DFT results

Formula  Space group  Case  Theory  Remark  Result
LiZrRhSn  F-43m  (110) surface, 6.8 Å film  HISS+SOC  -  theoretical bandgap 0.21 eV
LiBa2AgP2  No. 187  (11-20) slab, t_film = 8.9 Å  DFT (r2SCAN)  -  ionization potential 3.13 eV
Ca3N  P63/mcm  -  DFT (r2SCAN)  -  electronic DOS in a window of about ±0.4 eV centered on the Fermi energy 0.482 states/eV per atom
Zr3PtRhPdAlIn2  No. 6  -  DFT (r2SCAN)  -  mean atomic volume 18.7 Å³/atom
ScZr2Ni2  No. 127  (100) slab, t_film = 10.9 Å  MACE-MPA-0 (machine-learned potential)  -  surface energy per unit area 1.51 J/m²
CrZr2TaC4  Cmmm  neutral C vacancy (next to 1 Cr, 1 Ta and 4 Zr), 32-atom cell  PBEsol+DMFT  -  highest long-lived on-site d-electron moment in the paramagnetic (PM) phase 2.144 μ_B; largest instantaneous d-shell magnetic moment 2.722 μ_B
KTaO3  No. 12  zirconium at the tantalum position, 1/6 substitution  DFT-PBEsol  -  ΔE_sub 1.21 eV
LiTaRuSi  F-43m  (110) surface, 6.4 Å film  hybrid DFT (HSE06)  doubtful  workfunction 3.52 eV
LiHfPtAl  F-43m  Ge substituting for Al, 1 in 8  DFT-PBEsol  -  ΔE_sub 1.29 eV
NiCu2Sn4  No. 166  (10-11) slab, t_film = 10.8 Å  DFT-PBEsol  -  electronic DOS in a window of about ±0.2 eV centered on the Fermi energy 0.423 states/eV per atom
Mn3Pt2Ni5  No. 47  -  MACE-MPA-0 (machine-learned potential)  doubtful: it relaxed to a cell whose proportions differ from the given one's by over 8%  heat of formation -0.08 eV atom⁻¹
In3SeF7  No. 156  -  PET-MAD-S 1.6+D3(BJ) (machine-learned potential)  -  Hill shear modulus 7.82 GPa; Young's modulus E in the Hill approximation 20.70 GPa; elastic modulus C11 74.97 GPa; elastic modulus C12 27.84 GPa; elastic modulus C13 3.03 GPa; elastic modulus C33 15.83 GPa
TiZn  No. 123  (101) slab, t_film = 18.0 Å  hybrid DFT (HSE06)  -  electronic DOS in a window of about ±0.2 eV centered on the Fermi energy 0.757 states/eV per atom
Cs3IrF6  No. 12  barium at the cesium position (6-fold site), 1/9 substitution  hybrid DFT (HSE06)  doubtful: a hybrid seldom loses a moment, so this one has probably kept a false state from its start  theoretical largest spacing between adjacent energy levels near the Fermi level 2.095 eV; theoretical occupied-unoccupied gap 0.000 eV; total spin moment per cell 0.000 μ_B; maximum spin magnetic moment on a single atom 0.000 μ_B
ordered AuBr0.5I0.5  -  freestanding sheet  hybrid DFT (HSE06)  -  theoretical largest spacing between adjacent energy levels near the Fermi level 2.688 eV; theoretical occupied-unoccupied gap 2.688 eV
La2MnRh4Ge3  P-4m2  neutral C interstitial, 30-atom cell  DFT-PBEsol  not the ground state  electronic DOS in a window of about ±0.4 eV centered on the Fermi energy 0.631 states/eV per atom; electron spin polarization in an energy window around E_F -4.24 %; total spin moment per cell 7.914 μ_B; maximum spin magnetic moment on a single atom 3.178 μ_B